First-principles data

| compound | space group | case | theory | remark | Seebeck coefficient at 300 K (doping 1e+18 per cm³) [μV/K] | Seebeck coefficient at 300 K (doping 1e+19 per cm³) [μV/K] | Seebeck coefficient at 300 K (doping 1e+20 per cm³) [μV/K] | Seebeck coefficient at 300 K (doping 1e+21 per cm³) [μV/K] |
|---|---|---|---|---|---|---|---|---|
| Sr3W2O9 | #167 | holes in the valence band | r²SCAN + SOC | - | 636 | 438 | 246 | 74 |
| BaTaVO6 | P3 | electrons | HSE06 + SOC | The electrons are so heavy that they may hop rather than move in bands, which the calculation assumes | -773 | -575 | -378 | -188 |
| Nb3Ru5B2 | #127 | CB electrons | r²SCAN + SOC | The undoped crystal's own electrons and holes change the coefficient by 10 μV/K or more up to 10²¹ per cm³ at 300 K, up to 10²¹ at 600 K and up to 10²¹ at 900 K, and the second set's often at heavier doping and lower temperature too. Those values, of which some even have their sign reversed, hang on the overlap, and on giving electrons and holes the same relaxation time. r2SCAN can close a real gap | 7 | 7 | 7 | 3 |
| SrCa5O6 | #12 | CB electrons | HSE06 + SOC | - | -522 | -326 | -145 | -39 |
| PdAu2F6 | P-1 | electrons | HSE06 + SOC | - | -638 | -440 | -244 | -81 |
| LiBa2ReN4 | #11 | CB electrons | HSE06 + SOC | - | -481 | -286 | -113 | -23 |
| potassium cuprate(III) (KCuO2) | #63 | CB electrons | r²SCAN + SOC | The undoped crystal's own electrons and holes change the coefficient by 10 μV/K or more up to 10¹⁸ per cm³ at 900 K, and the second set's often at heavier doping and lower temperature too. Those values hang on the gap, and on giving electrons and holes the same relaxation time. r2SCAN usually makes a gap too narrow. HSE06 gives these bands a gap of 2.97 eV | -665 | -467 | -274 | -121 |
| Ta2W2O11 | R-3m | holes | r²SCAN + SOC | - | 797 | 598 | 400 | 201 |